Calculated properties

Within MACE-MPA-0 (machine-learned potential), ordered ScIn0.5Ga0.5O3 [R3] (uniaxial [11-20] strain of +2.4%, laterally clamped) is found to have an energy relative to the unstrained structure of 5.780 meV atom⁻¹ and a uniaxial stress σ (positive in tension) of 6.450 GPa.
Within HSE06@PBE, Y3AlO6 [R3] is found to have a calculated energy gap of 6.42 eV.
Within r2SCAN meta-GGA, CoNi3Si8 [Pmmm] (under biaxial strain of +2% in the (001) plane, other dimensions fixed) is found to have a density of states N(E) averaged over approximately E_F ± 0.4 eV of 0.180 states/eV per atom, an energy relative to the unstrained structure of 12.14 meV atom⁻¹ and a mean biaxial stress (tension positive) of 7.188 GPa.
Within rVV10, NiPS4 [C2/m] is found to have a mass density of 3.094 g/cm^3, an average nearest-neighbor distance of 2.109 Å, a cell parameter a of 10.81 Å, a lattice constant b of 7.325 Å, a cell parameter along the c axis of 5.908 Å and a conventional unit-cell parameter β of 90.66 deg.
Measurements on unstrained LaAlO3 (perovskite, Pm-3m) find a = 3.78 Å. Measurements on unstrained LaAlO3 (perovskite, R-3c) find a density of 6.532 g/cm³ (from unit-cell volume). Within r2SCAN meta-GGA, cubic LAO (-1.6% [111] uniaxial strain) is found to have a cell parameter a of 3.772 Å, a mass density of 6.622 g/cm^3, an average nearest-neighbor distance of 2.039 Å, a minimum first-shell coordination distance d_min of Al of 1.886 Å, a distance from aluminum to the furthest atom in its first coordination sphere of 1.886 Å and a ⟨ε_⊥⟩ of 0.305 %.
B3 magnesium selenide was studied in DFT-LDA, where its average volume per atom equals 25.9 Å^3/atom.
HfZrAs3Se [P4mm] was studied in PET-OMat-S (machine-learned potential), where its modulus of rigidity (Hill average) equals 58.43 GPa, its isotropic Young's modulus in the Voigt–Reuss–Hill (VRH) scheme equals 149.0 GPa, its elastic constant C11 equals 170.1 GPa, its elastic constant C12 equals 98.05 GPa, its elastic constant C13 equals 61.60 GPa and its elastic constant C33 equals 209.2 GPa.
CoPdSi2 [Pmn21] was studied in MACE-MPA-0 (machine-learned potential) (remark: without LO-TO splitting), where its highest-frequency Γ mode without LO–TO splitting equals 378 cm^-1.
CdZn2O3 [P63mc] (+1.6% [0001] uniaxial strain) was studied in DFT (PBEsol), where its energy relative to the unstrained structure equals 1.397 meV atom⁻¹ and its uniaxial stress σ (positive in tension) equals 2.227 GPa.
Within DFT (PBEsol), Pb2HfNbO6 [P4/mmm] (+1.5% equibiaxial strain in (001)) is found to have a relative change in the (001) interplanar spacing of -0.975 %.
Within WC, MnNiAl [P63/mmc] is found to have a net magnetic moment μ of 1.05 μB per atom.
CuCd2Al [Pm] was studied in DFT (PBEsol), where its mean distance between the copper site and the 10 closest atoms equals 2.715 Å.
Within DFT-LDA, NaSb2 [C2/m] is found to have a calculated energy gap of 0.00 eV.
Within rev-vdW-DF2, ordered W0.5Mo0.5S0.5Te1.5 [P3m1] (-1% [11-20] uniaxial strain) is found to have a harmonic mean of the directional hole effective masses of 1.194 mₑ, an energy relative to the unstrained structure of 1.160 meV atom⁻¹ and a uniaxial stress σ (positive in tension) of -1.526 GPa.
Within DFT-LDA, PbSnCTe [R3m] is found to have a density of states N(E) averaged over approximately E_F ± 0.2 eV of 0.305 states/eV per atom.
ordered Sc0.5In0.5N [R-3m] was studied in r2SCAN meta-GGA, where its calculated smallest direct gap equals 2.813 eV.
Within SevenNet-l3i5 (machine-learned potential), RuNiSi4 [R-3m] is found to have an average volume per atom of 14.3 Å^3/atom.
Within PET-OMAD-S (machine-learned potential), TaNbSi [P3m1] is found to have a modulus of rigidity (Hill average) of 54.23 GPa, an isotropic Young's modulus in the Voigt–Reuss–Hill (VRH) scheme of 146.8 GPa, an elastic constant C11 of 230.4 GPa, an elastic constant C12 of 103.8 GPa, an elastic constant C13 of 145.0 GPa and an elastic constant C33 of 275.9 GPa.
FePtPdNi [R3m] was studied in DFT (PBEsol), where its cell parameter a equals 2.669 Å, its cell parameter along the c axis equals 25.47 Å, its mass density equals 13.19 g/cm^3, its average nearest-neighbor distance equals 2.526 Å, its minimum first-shell coordination distance d_min of Pt equals 2.634 Å and its distance from platinum to the furthest atom in its first coordination sphere equals 2.834 Å.
Within LAK, W2TiVSe8 [Cmm2] is found to have a density of states N(E) averaged over approximately E_F ± 0.4 eV of 0.553 states/eV per atom.
As measured, GeO2 (phase not stated) has a formation enthalpy of -580 kJ/mol (298 K). GeO2 [P6422] was studied in DFT (PBE), where its formation energy from the elements equals -1.48 eV/atom.
Within revPBE, Sr2MnFeO6 [P4/mmm] is found to have a density of states N(E) averaged over approximately E_F ± 0.2 eV of 0.207 states/eV per atom, a spin polarization ratio near the Fermi energy of 26.78 % and a maximum atom-resolved spin moment of 2.728 μB.
monoclinic NaOH [P21/m] (-1% biaxial strain in the (001) plane) was studied in DFT (PBE), where its conduction-band effective mass equals 0.49 mₑ.
Within PW91, CeLaFe2Pb2 [P4mm] (remark: doubtful: it includes the strain energy of another functional's geometry) is found to have a formation energy from the elements of -0.08 eV/atom.